DFT results

Mg2Cd3SSe4 [Imm2]
functional: PBEsol+D3(BJ)
theoretical widest gap near the Fermi level: 1.212 eV
theoretical gap between filled and empty levels: 1.212 eV

InGa5Te3Se3 [Cm]
functional: r2SCAN+D3(BJ)
lattice constant a: 17.15 Å
lattice constant b: 3.968 Å
lattice constant c: 10.42 Å
density: 5.239 g/cm³
mean distance to the nearest neighbour: 2.512 Å
β of the conventional cell: 104.3 °

Rh (metallic rhodium), Co_Rh center, on 1 of 27 sublattice sites
functional: DFT (PBEsol)
substitution energy: 0.29 eV

K4LiAg3Se4 [I-42m]
functional: DFT (PBEsol)
formation energy: -0.80 eV/atom

In2AlN3 [P3m1], O_N center (site 2 of 6), on 1 of 18 sublattice sites
functional: r2SCAN meta-GGA
lattice constant a: 3.390 Å
lattice constant c: 16.79 Å
mean distance from the doped site to its 4 nearest neighbours: 2.189 Å
change in volume per atom: 0.643 %

CaIr2RhAl4 [R-3m]
functional: PET-OMat-S (machine-learned potential)
elastic constant C44: 50.33 GPa
Poisson's ratio (Hill average): 0.248
longitudinal speed of sound in a polycrystal: 4.647 km/s
transverse speed of sound in a polycrystal: 2.689 km/s
elastic Debye temperature: 345.1 K

(100)-oriented WRh surface [Pmma], film 11.0 angstroms in thickness
functional: DFT (PBEsol)
surface energy: 2.85 J/m2

BaNiF6 (barium hexafluoronickelate(IV)), (11-20)-oriented film, about 11 Å thick, with chlorine in place of the outermost fluorine
functional: optB88-vdW
density of states within about 0.2 eV of the Fermi level: 0.318 states/eV per atom
spin polarisation near the Fermi level: 76.81 %
largest spin moment on one atom: 0.839 μB

ScInTe2 [R-3m]
functional: HSE06 hybrid DFT
remark: doubtful: it includes the strain energy of another functional's geometry
formation energy: -0.99 eV/atom

Mg3ZrAu2 [Pmc21], V_Mg⁰ center (next to 5 Au and 8 Mg), supercell of 24 atoms
functional: r2SCAN meta-GGA
density of states within about 0.4 eV of the Fermi level: 0.490 states/eV per atom

La2RuIr3 [P63/mmc], In_Ir center, doped with 16.7% indium
functional: r2SCAN meta-GGA
density of states within about 0.4 eV of the Fermi level: 0.743 states/eV per atom

FrAg2CuSe2 [C2/m], V_Ag⁰ center, supercell of 24 atoms
functional: HISS
theoretical widest gap near the Fermi level: 2.415 eV
net spin moment of the cell: 1 μB
largest spin moment on one atom: 0.242 μB

Ru5Si3 [Pbam], Co_Ru center (next to 7 Ru and 6 Si), on 1 of 20 sublattice sites
functional: HSE03
density of states within about 0.4 eV of the Fermi level: 0.462 states/eV per atom

Pb2Cd2S3Te [Cm], (010) surface, 8.2 Å film
functional: r2SCAN meta-GGA
remark: doubtful: the cells may differ in a second way, such as a distortion that only some of them made, so their differences needn't come from the stated change
theoretical smallest direct gap: 2.037 eV

PdNi5 [P-62m]
functional: r2SCAN meta-GGA
density of states within about 0.4 eV of the Fermi level: 1.327 states/eV per atom
spin polarisation near the Fermi level: -78.88 %
largest spin moment on one atom: 0.802 μB

Hf2NbTe6 [C2/m], sheet, 1 layer
functional: DFT-LDA
density of states within about 0.2 eV of the Fermi level: 0.517 states/eV per atom

(110)-oriented SrMg2Y surface [P4/mmm], film 11.1 angstroms in thickness
functional: r2SCAN+SOC
work function: 3.25 eV

(010)-oriented orthorhombic KCNS surface, film 6.6 angstroms in thickness
functional: revTPSS
ionization energy: 6.20 eV

(001)-oriented CsC2N5 surface [C2/c], film 12.0 angstroms in thickness
functional: HSE12
ionization energy: 7.53 eV

NbW2MoCo8 [P3m1]
functional: vdW-DF2
density of states within about 0.4 eV of the Fermi level: 1.512 states/eV per atom

YAgSSe [R-3m]
functional: rev-vdW-DF2
remark: doubtful: it includes the strain energy of another functional's geometry
formation energy: -1.32 eV/atom

MnFePtNi3 [P4mm], (110) surface, 7.4 Å film
functional: SOGGA
density of states within about 0.2 eV of the Fermi level: 1.068 states/eV per atom
spin polarisation near the Fermi level: -39.31 %
largest spin moment on one atom: 3.863 μB

Na2ScAgF6 [R3], V_Na⁰ center (site 2 of 2), 30-atom supercell, elemental reference states
functional: DFT (PBEsol)
formation energy: 4.40 eV

YScInN3 [P4/nmm], (100) surface, 6.6 Å film
functional: DFT (PBEsol)
theoretical band gap: 0.60 eV